First-principles data

Compound, Space group, System, Functional, Result
monoclinic LaY2Fe2Ni7, C2, -, DFT-r2SCAN, mean atomic volume 15.0 Å^3/atom
orthorhombic CoNiSi4, Pmmn, "substitutional aluminum on the cobalt site (AlCo), 1-in-4 replacement", MACE-MPA-0 (machine-learned potential), substitution energy 3.44 eV
Y2Ni2Cu3, C2/m, "neutral Cu-on-Ni antisite, 28-atom cell", DFT-PBEsol, density of states within about 0.4 eV of the Fermi energy 0.598 states/eV per atom
(10-10)-oriented hexagonal CrIr5 surface, P-62m, d_slab = 16.2 Å, DFT-HSE06, calculated band-gap energy 0.00 eV